[r²SCAN ΔSCF on r²SCAN+rVV10 geometries] clean (100)-oriented TiN surface, C atom (in C4H10N; bonded to 2 H, N and C; one of 2 alike) of the adsorbed product of the step SiH2(NEt2)2 → SiH2(NEt2)* + NEt2*, adsorbate coverage of 0.86 per nm² (remark: not checked against measurements; the program warned about the relaxation's electronic state; the product may have lower forms): initial-state part of the C 1s shift (relative to C bonded to 2 H, N and C in gaseous SiH2(NEt2)2, after adding the adsorbate-free surface's work function) = -0.08 eV